Calculated properties

Calculations on an In atom (bonded to 5 O and 1 H; to 6 O without the defect; 2.09 Å from the defect) at an O vacancy holding one H (charge -1; as H on metal; the missing O was bonded to 3 In and 1 Ga; nearest metals Ga at 2.0 Å, Ga at 2.2 Å, In at 2.3 Å, In at 2.3 Å and In at 2.9 Å) in am-InGaZnO₄ with r2SCAN (remark: not checked against measurements; a learned potential made the glass; metals trap two of the electrons, and in HSE06 such forms are almost never as stable as charge +1; includes a lasting rearrangement of the glass; without the cell's charged background, about 0.2 eV higher per unit of positive charge; with the core hole its sign may differ) yield an initial-state chemical shift of the In 1s binding energy from its mean in the defect-free film of -0.21 eV and an In 1s binding energy shift without final-state effects, relative to the same atom in the absence of the defect of 0.10 eV.
Calculations on the reaction O-H* + Hf(NMe2)4 → O-Hf(NMe2)3* + HNMe2 (Hf(NMe2)4 = tetrakis(dimethylamido)hafnium) at a full inhibitor layer of bis(dimethylamino)dimethylsilane (bound by SiMe2(NMe2)2 + H* → SiC4H12N* + C2H7N; 2.1 per nm²) on amorphous SiO2 with 4.1 OH per nm² (1.45 nm² cell) with optB88-vdW//r2SCAN+rVV10 (remark: not checked against measurements; one patch of a glass that a learned potential made; the slab has a lower form) yield a transition-state level, with the zero of energy at the separated reactants of -0.44 eV, an activation energy from the adsorbed state of 0.55 eV, a reaction energy from the separated reactants to the adsorbed products of -1.39 eV and a ΔEr for non-interacting reactants going to non-interacting products of -0.91 eV.